Simulation summary

[r²SCAN] Ba2IrPtSn4 in Amm2: 450 nm reflectance = 40 %, 550 nm reflectance = 40 %, 633 nm reflectance = 43 %, 650 nm reflectance = 43 %
[HSE06] ScRhSb2 in P-3m1: calculated band gap = 0.00 eV
[r²SCAN] AuP2 in Cmmm: mean Bader basin volume V_Bader of Au = 22.3 Å³, mean Bader basin volume V_Bader of P = 17.5 Å³
[r²SCAN] Pt2CdZn in P4/mmm: real part ε1 of the complex permittivity for 633 nm light = -6.9, imaginary permittivity ε″ at 633 nm = 16
[r²SCAN] TaNbMo in I4mm: shear modulus μ = 55.1 GPa, Young modulus = 152 GPa, Poisson's ratio = 0.38, crystal density = 12 g/cm3, inverse volume compressibility = 213 GPa, Ranganathan–Ostoja-Starzewski anisotropy index = 1.4 [lab value: TaNbMo (bcc, Im-3m): bulk modulus 174 GPa (polycrystal, as laser-clad deposit, some gas porosity)]
[r2SCAN+U] BiCuNpO6 in Cc: Cu NQCC (absolute value) = 93.4 MHz, highest Cu NQR frequency = 46.7 MHz
[r2SCAN+rVV10 shifted to the HSE06 gap] C27H24FeN2 in P1: refractive index at 589 nm at 13° to the c axis = 1.76, refractive index at 589 nm in a direction 27° from the b axis = 1.91, refractive index at 589 nm in a direction 21° from the a axis = 1.97
[r²SCAN] MgZnPdO4 in Imma: me*[100] = 0.69 m₀, me* along b = 0.73 m₀, electron m* (∥ c) = 0.86 m₀
[r²SCAN] YMg7 in I4/mmm (remark: metallic, and in good metals electrons carry most of the heat): Pugh's ratio B/G = 1.87, longitudinal sound velocity = 5.57 km s⁻¹, shear-wave speed cs = 3.11 km s⁻¹, average elastic wave velocity vm = 3.47 km s⁻¹, θ_Debye = 358 K, κph,min = 0.79 W/m·K
[HSE06] KNb8O14 in Pbam: calculated band gap = 0.21 eV
[r2SCAN+rVV10] BaGaBi in P3m1: elastic stiffness constant C11 = 66.2 GPa, elastic stiffness constant C12 = 21.0 GPa, elastic stiffness constant C13 = 27.0 GPa, elastic stiffness constant C33 = 49.5 GPa, elastic stiffness constant C44 = 30.5 GPa, elastic stiffness constant C14 = -14.6 GPa
[r²SCAN] Hf3AuC in Cmcm: width of the hyperbolic frequency range = 0.00 eV, mean imaginary part of the interband dielectric function from 800 to 2500 nm = 32